Simulation summary

## Cd1 F6 Zr1 [Cmme]
hybrid DFT (HSE06) results
calculated bandgap: 7.31 eV

## B2 Fe1 W2 [P4/mbm], +1.5% uniaxial deformation along [001]
PET-OMat-S (machine-learned potential) results
volume: 10.6 A^3/atom

## C6 Nb1 Si4 Zr1 [Pmm2]
hybrid DFT (HSE06) results
density of states within about 0.4 eV of the Fermi energy: 0.135 states/eV per atom

## Ga3AlAs3Sb [R3m]
DFT (r2SCAN) results
remark: doubtful: the gap is so narrow that the bands may be inverted
me*: 0.05 mₑ

## Au1 Ca1 Cd3 [I4mm]
DFT (PBEsol) results
remark: without LO-TO splitting
highest-frequency Γ mode without LO–TO splitting: 161 cm-1

## TaSn2 [Fddd]
SevenNet-0 (machine-learned potential) results
isotropic shear modulus μ (Hill approximation): 22.88 GPa
polycrystalline Young's modulus (Hill): 63.15 GPa
ν (Hill average): 0.380
isotropic aggregate VP: 3.389 km s⁻¹
transverse sound velocity vt of the polycrystalline aggregate: 1.492 km s⁻¹
Debye temperature from elastic wave velocities: 177.6 K

## Ag2 Al1 Cl6 Na1 [R3]
DFT (PBEsol) results
volume: 21.8 A^3/atom

## Co1 Ni1 P1 [P4/nmm], +3% biaxial strain in (100), no Poisson relaxation
WC results
remark: doubtful: the average over energy may be far from the value at the Fermi level itself, and can even change the other way
density of states within about 0.2 eV of the Fermi energy: 0.268 states/eV per atom

## GaB5P6 [P3m1]
SevenNet-l3i5 (machine-learned potential) results
heat of formation: -0.30 eV atom⁻¹

## Al7 Ti3 [C2/m]
DFT (PBEsol) results
heat of formation: -0.42 eV atom⁻¹

## Ag1 Cu1 Ga3 Ni3 [Pmm2], external pressure of 8 GPa
DFT (r2SCAN) results
density of states within about 0.2 eV of the Fermi energy: 0.443 states/eV per atom

## Al1 Ni1 Pd1 Ti1 [P-6m2], (10-10) plane strained biaxially by +1%
EAM (force field) results
volume: 16.3 A^3/atom

## Cu2Ge3 [P63/mmc]
DFT (PBEsol) results
density of states within about 0.2 eV of the Fermi energy: 0.386 states/eV per atom

## Cd2 Fe1 Se1 Te2 [C2/m]
MACE-MPA-0 (machine-learned potential) results
remark: without LO-TO splitting
highest-frequency Γ mode without LO–TO splitting: 174 cm-1

## C12H11Cl3CoN6 [P-1], external pressure of 1 GPa
PBEsol+DMFT results
highest long-lived on-site d-electron moment in the paramagnetic (PM) phase: 2.829 μ_B
largest instantaneous d-shell moment m_inst: 2.862 μ_B

## Ta2FeSi2 [P4/mbm], at 8 GPa
DFT (r2SCAN) results
cell length a: 5.828 Å
unit cell dimension c: 4.019 Å
mass density: 11.53 g/cm3
nearest-neighbor distance averaged over all atoms: 2.375 Å
shortest bond length from Fe to its first coordination sphere: 2.244 Å
distance from Fe to its farthest first-shell neighbor: 2.244 Å